Calculated properties

We ran PET-MAD-S 1.6 (machine-learned potential) on Tl₄C₂Te₅Se (C2) and found that its cell volume per atom is 31.9 Å3/atom.

When Hf₆NO (P3̄) ((0001) plane strained biaxially by +2%) is calculated with r2SCAN, the a-axis length is 5.675 Å, the lattice parameter c is 15.22 Å, the mass density is 12.92 g/cm^3, the avg. NN distance r_NN is 2.246 Å, the shortest N–neighbor distance in the first coordination shell is 2.231 Å and the maximum distance from N to its first-shell neighbors is 2.253 Å.

When TaMoIrRh (Pmmm) is calculated with r2SCAN, the calculated energy gap is 0.00 eV.

We ran HSE06 on ZnY₂GeN₄ (I4̄2m) and found that its calculated energy gap is 1.90 eV.